Computed values

1. non-crystalline Ge0.14Sb0.24Te0.62: r2SCAN+rVV10 (remark: a learned potential made the glass) harmonic heat capacity (500 K) 0.209 J/(g K), harmonic heat capacity (600 K) 0.209 J/(g K)
2. non-crystalline Ge0.5Si0.14Se0.36: r2SCAN+rVV10 (remark: a learned potential made the glass) harmonic heat capacity (500 K) 0.352 J/(g K), harmonic heat capacity (600 K) 0.356 J/(g K)